When an H atom (neighbours Ga at 1.73 Å (which has 4 O), Ga at 1.83 Å (4 O); nearest O at 2.50 and 2.53 Å) at an O vacancy holding two H (charge +2; as one H on metal and a hydroxyl; the missing O was bonded to 3 Ga; nearest metals Ga at 1.6 Å, Ga at 2.0 Å, Ga at 2.3 Å, Zn at 3.1 Å and Ga at 3.2 Å) in amorphous gallium-zinc oxide (2:1 Ga:Zn) is calculated with LAK on r2SCAN geometries (remark: such values missed their lab check, which had only other elements; a learned potential made the glass), the quadrupole coupling C_Q of ²H is 0.059 MHz and the field-gradient asymmetry η is 0.27. When Cl on C's site in 4H-SiC in P63mc (on the hexagonal site of C, net spin 1 μB at charge +2 and 0 μB at charge +1) is calculated with r2SCAN meta-GGA (remark: the spin is unsure; such energies were too low in their lab check), the vertical emission energy if radiative (electron capture at charge +2) is 0.55 eV, the vertical photoionization energy (electron release from charge +1) is 1.22 eV, the vertical emission energy if radiative (hole capture at charge +1) is 1.39 eV and the vertical photoionization energy (hole release from charge +2) is 2.05 eV. We ran ωB97M(2)//PBE0-D3(BJ) on the gas-phase reaction BiH2(NiPr2) → BiH2(NHiPr) + propene (remark: not checked against measurements) and found that its activation enthalpy at 298 K (one step) is 253.1 kJ/mol. When an In atom (bonded to 6 O; 2.59 Å from the defect) at an O vacancy (charge +2; the missing O was bonded to 2 In, 1 Ga and 1 Zn; nearest metals Zn at 2.2 Å, In at 2.5 Å, In at 2.6 Å, Ga at 3.0 Å and Ga at 3.3 Å) in underdense amorphous InGaZnO4 of density 5.53 g/cm³ is calculated with LAK on r2SCAN geometries (remark: such values missed their lab check, which had only other elements; a learned potential made the glass; includes a lasting rearrangement of the glass), the quadrupole coupling C_Q of ¹¹⁵In is -253 MHz. We ran PBEsol on rescaled r2SCAN geometries on a freestanding NW (wire axis ∥ [111], D = 0.92 nm) of Ir (iridium) in Fm-3m (periodic cell containing 31 atoms) (remark: a lower magnetic state may have been missed; functionals differ widely on its moments) and found that its density of states at the Fermi level is 1.76 states/(eV atom). When the (Fe_i–Ga_Si) defect complex in elemental silicon-I (charge 0, spin 3/2, about C3v symmetry, nucleus: Si with 4 Si at 2.35 to 2.39 Å and 1 Fe at 2.79 Å, 2.79 Å from the atom with the most spin, mean of 3 alike) is calculated with HSE06 hybrid DFT (remark: the isotropic part lacks core polarization), the isotropic ²⁹Si hyperfine coupling a is -4.97 MHz and the axial ²⁹Si hyperfine coupling b (A∥ = a + 2b) is 0.81 MHz. We ran HSE06 on r2SCAN+rVV10 geometries on wurtzite Ga0.75Sc0.25N with La on 2.08% of the cation sites (stress-free, one quasi-random Ga35Sc12LaN48 cell, lowest unconstrained path found for polarization reversal in 48 formula units) and found that its theoretical band gap (at the transition state) is 3.21 eV. We ran ωB97M-V//ωB97X-D3(BJ) on the pre-reactive complex for gas-phase ligand exchange between Pt(CH2CHCH2)2 and Zn(C2H5)2 to form Pt(CH2CHCH2)(C2H5) and Zn(CH2CHCH2)(C2H5) (spin singlet) (remark: not checked against measurements) and found that its enthalpy at 298 K relative to the separated reactants is -32.0 kJ/mol. We ran DFT-LDA on a bilayer of α-In2Se3-type In2S3 (fourfold side up) on α-In2Se3-type In2S3 (fourfold side down) midway between AbBcA BaCcB and AbBcA CbAaC stacking (stacking order: bottom → top, anions: uppercase, doping: symmetric dual gate, carrier temperature: 300 K, geometry: fixed) (remark: not checked against measurements) and found that its electronic free energy relative to AbBcA BaCcB stacking with 3×10¹³ electrons per cm² is 22.31 meV per unit cell. We ran B2GP-PLYP-D3(BJ)//ωB97X-D3(BJ) on O⁻ formation from gaseous AsO2 by electron-induced ion-pair dissociation, leaving AsO⁺ (remark: not checked against measurements) and found that its thermochemical threshold energy at 0 K is 10.46 eV. We ran GGA-PBEsol on Sr2Pt2Cd in Immm (r²SCAN geometry, a < b < c setting) and found that its ballistic conductance per area (across the (111) plane) is 0.502 ×10¹⁵ S/m². We ran B2GP-PLYP-D3(BJ)//ωB97X-D3(BJ) on the gas-phase dissociative ionization e⁻ + GeClBr3 → GeClBr2⁺ + Br + 2 e⁻ (remark: not checked against measurements) and found that its thermochemical threshold energy at 0 K is 11.29 eV.